First-principles data

| Formula | Space group | Case | Functional | Hole eff. mass (directional harmonic avg.) [m_0] |
|---|---|---|---|---|
| tin oxide SnO<sub>2</sub> | P6<sub>3</sub>mc | isolated sheet, 1L | r²SCAN+D3(BJ) | 3.449 |